Task: estimate the ωB97X-D3(BJ) result for gaseous ZnEt(NiPr2)⁻ (doublet, anion of: (diisopropylamido)(ethyl)zinc) (remark: the ion is at best metastable).
Answer: zero point energy (ZPE) 7.001 eV

Task: estimate the ωB97X-D3(BJ) result for gaseous InH(OH2) (name: aquahydridoindium).
Answer: zero point energy (ZPE) 0.766 eV, min. harmonic vib. freq. 160 cm-1 and highest vibrational frequency in the harmonic approximation 3918 cm-1

Task: estimate the ωB97X-D3(BJ) result for gaseous WMe6 (name: hexamethyltungsten).
Answer: zero point energy (ZPE) 5.950 eV

Q: What does ωB97X-D3(BJ) give for gaseous RuCl(CO)3⁺ (singlet, cation of: tricarbonylchlororuthenium)?
A: The zero point energy (ZPE) is 0.747 eV, the min. harmonic vib. freq. is 58 cm-1 and the highest vibrational frequency in the harmonic approximation is 2301 cm-1.